Computed values

When vacancy-ordered double perovskite cesium hexachlorostannate(1 1 1) (film thickness 12.4 Å) is calculated with HSE06@PBE, the ionisation energy is 7.9 eV.

We ran DFT (r2SCAN) on wurtzite silicon carbide(10-10) (H-terminated 10.7 Å slab) and found that its ionisation energy is 5.1 eV.

We ran DFT (LDA) on hexagonal potassium phosphide(0001) (P63/mmc) (film thickness 19.4 Å) and found that its ionisation energy is 2.3 eV.

We ran LAK on a (0001) film of SiO2 (about 7 Å thick) and found that its ionisation energy is 8.9 eV.

We ran DFT (PBEsol) on a free-standing 2D crystal of SnGe3C4 and found that its ionisation energy is 4.8 eV.

We ran DFT (r2SCAN) on M'-yttrium tantalate(0 1 0) (film thickness 5.5 Å) and found that its ionisation energy is 8.0 eV.

When orthorhombic Hg2Zn3SeTe4(0 1 0) (Imm2) (film thickness 4.3 Å) is calculated with PBE+D3, the ionisation energy is 4.9 eV.

When a free-standing 2D crystal of trigonal Ge2Sc2S5 (P-3m1) (1 layer thick) is calculated with LAK, the ionisation energy is 6.2 eV.

We ran PBE+D3(BJ) on the (110) surface of Si2N2O (Cmc21) (9.3 Å film) and found that its ionisation energy is 6.4 eV.

When α-cristobalite germanium dioxide(0 0 1) (film thickness 14.4 Å) is calculated with DFT (PBE), the ionisation energy is 8.0 eV.

We ran DFT (LDA) on wurtzite mercury selenide(11-20) (film thickness 10.9 Å) and found that its ionisation energy is 5.4 eV. When HgSe (F-43m) is measured, the ionisation energy is 5.8 eV (photoelectric threshold).

We ran DFT (LDA) on a free-standing 2D crystal of rhombohedral Ti2N2ClBr (R3m) (3 ML) (remark: doubtful) and found that its ionisation energy is 5.2 eV.

When rhombohedral In2PSb(11-20) (R3m) (film thickness 6.6 Å) is calculated with DFT (PBEsol), the ionisation energy is 4.9 eV.

When tetragonal YAgTe2(1 0 0) (P-421m) (film thickness 13.8 Å) is calculated with DFT (PBE), the ionisation energy is 5.3 eV.

When tetragonal Si5C(1 0 0) (I-4m2) (H-terminated 3.6 Å slab) is calculated with DFT (PBE), the ionisation energy is 4.3 eV.

We ran PBE+D3(BJ) on a free-standing 2D crystal of monoclinic ScSb3Se2Te4 (Pm) (1 layer thick) (remark: doubtful) and found that its ionisation energy is 5.2 eV.

When rhombohedral Pb2SSe(11-20) (R-3m) (film thickness 4.3 Å) is calculated with DFT (PBEsol), the ionisation energy is 4.9 eV.

When orthorhombic Hg2SeTe(1 1 0) (Pmc21) (film thickness 11.6 Å) is calculated with DFT (PBEsol), the ionisation energy is 5.1 eV.

When the (110) surface of CsTlClI (P4mm) (14.1 Å film) is calculated with HSE06@PBE, the ionisation energy is 5.5 eV.

We ran rVV10 on a free-standing 2D crystal of monoclinic WMoTe4 (Cm) (1 layer thick) and found that its ionisation energy is 4.9 eV.

We ran DFT (PBE) on tetragonal bismuth tantalate(1 1 0) (I41/amd) (film thickness 7.9 Å) and found that its ionisation energy is 7.3 eV.

We ran LAK on a slab cut parallel to the (001) plane of SnGeO4 (~8 Å thick ({101} of the parent tetragonal lattice)) and found that its ionisation energy is 7.7 eV.

When rhombohedral GaAlSbAs(11-20) (R3m) (film thickness 4.2 Å) is calculated with r²SCAN+D3(BJ), the ionisation energy is 5.4 eV.

We ran HSE06@PBE on orthorhombic LuAgSe2(0 0 1) (P212121) (film thickness 6.7 Å) and found that its ionisation energy is 6.9 eV.